Computed values

| Formula | System | Method | Remark | Result |
|---|---|---|---|---|
| freestanding (111)-oriented HfO<sub>2</sub> thin film 5 cation layers thick, cut from the ferroelectric orthorhombic Pca2_1 phase | c as the polar axis, lateral cell dimensions optimized, areas of the unrelaxed slab, no adsorbates | one-shot HSE06 on r2SCAN+rVV10 orbitals and geometries | not checked against measurements; the k-mesh can miss a band edge | ionisation energy of the positively polarised face 5.71 eV; VBM depth below the vacuum level of the negative polar face 8.11 eV; electron affinity E<sub>vac</sub> − E<sub>C</sub> on the side with positive bound polarization charge 1.70 eV; electron affinity (negative polarization face) 4.10 eV; calculated energy band gap (counting any surface states) 4.01 eV |
| slab model of the monoclinic Hf<sub>0.5</sub>Zr<sub>0.5</sub>O<sub>2</sub> (111) surface (P21/c, free-standing, 5 cation layers) | alternating Hf and Zr planes, 1 HF adsorbed per 49 Å² cell on each surface | one-shot HSE06 on r2SCAN+rVV10 orbitals and geometries | this method missed its lab check; sensitive to the arrangement of H; the k-mesh can miss a band edge | average bulk-referenced IP of the two surfaces 8.42 eV |
| slab model of the monoclinic ZrO<sub>2</sub> (001) surface (P21/c, free-standing, 6 cation layers) | 1 O adsorbed as peroxide per 27 Å² cell on each surface | HSE06 on r2SCAN+rVV10 geometries | this method missed its lab check; the k-mesh can miss a band edge | average bulk-referenced IP of the two surfaces 8.29 eV |